Computed values

When Hf<sub>2</sub>Rh<sub>3</sub>In in P4/mmm, no. 123 is calculated with DFT (r2SCAN), the 450 nm reflectance is 40 %, the 550 nm reflectance is 40 %, the 633 nm reflectance is 45 % and the 650 nm reflectance is 45 %.